We ran DFT (r2SCAN) on InAu3Ag4Ba2 (space group P-4m2) and found that its rigidity modulus is 12.2 GPa, its elastic modulus is 34.2 GPa, its Poisson ratio is 0.40, its theoretical density is 9.46 g/cc, its K is 56.4 GPa and its universal anisotropy is 0.29.